First-principles data

intermetallic Hf3MnRh2 (#123); r2SCAN; compression modulus: 186 GPa
SrHfSi2O7 (#5); r2SCAN; compression modulus: 145 GPa
CsCd2MnI8 (cesium cadmium manganese iodide) (#2); r²SCAN+U+rVV10; EFG Vzz (Cs): -6.58 ×10²¹ V/m²; (Vxx − Vyy)/Vzz at the Cs site: 0.28; absolute value of the nuclear quadrupole coupling constant of cesium: 0.546 MHz; highest nuclear quadrupole resonance frequency of cesium: 0.116 MHz; EFG Vzz (Cd): 11.0 ×10²¹ V/m²; (Vxx − Vyy)/Vzz at the Cd site: 0.51
RbSrInBr6 (rubidium strontium indium bromide) (#163); r²SCAN+rVV10; energy above the convex hull: 51 meV per atom; cohesive energy per atom: 3.26 eV per atom; calculated density: 3.76 g/cc
Pt3Sb2 (platinum antimonide) (#72); r2SCAN; cell volume per atom: 19.3 A^3/atom
YHf3Zr2N6 (C2/m); r2SCAN; Y 4d PDOS per atom integrated over occupied states: 1.7; band center ε_4d − EF of occupied Y states: -4.45 eV; Hf 5d PDOS per atom integrated over occupied states: 2.2; band center ε_5d − EF of occupied Hf states: -4.90 eV; Zr 4d PDOS per atom integrated over occupied states: 2.6; band center ε_4d − EF of occupied Zr states: -3.80 eV
Ti2MnCoRh2Al2 (#115); r2SCAN (remark: metallic, and in good metals electrons carry most of the heat); B/G ratio: 1.88; longitudinal acoustic velocity: 5.98 km s⁻¹; transverse speed of sound: 3.33 km s⁻¹; average acoustic velocity: 3.71 km s⁻¹; Debye temperature θD: 461 K; κph,min: 1.2 W/m-K
intermetallic NiPt3Zn4 (#139); r2SCAN; ⟨V_Bader⟩(Ni): 12.2 Å3; ⟨V_Bader⟩(Pt): 18.3 Å3; ⟨V_Bader⟩(Zn): 10.4 Å3
C22H24CuN6O10 (#2); r²SCAN+rVV10; mean Bader charge on nitrogen atoms: -1.35 e; mean Bader charge on hydrogen atoms: 0.27 e; mean Bader charge on copper atoms: 1.22 e; mean Bader charge on carbon atoms: 0.59 e; mean Bader charge on oxygen atoms: -1.26 e
LaSc2O2N (#164); r2SCAN; reflectivity (450 nm): 24 %; reflectivity (550 nm): 63 %; reflectivity (633 nm): 71 %; reflectivity (650 nm): 72 %
FeSc2TiO6 (iron scandium titanium oxide) (#1); r²SCAN+U; energy above the convex hull: 24 meV per atom; calculated density: 4.32 g/cc
K2NpO2Cl4 (C2/m); r²SCAN+U; minimum Np–O interatomic distance: 1.75 Å; minimum Np–Cl interatomic distance: 2.67 Å; minimum K–Cl interatomic distance: 3.25 Å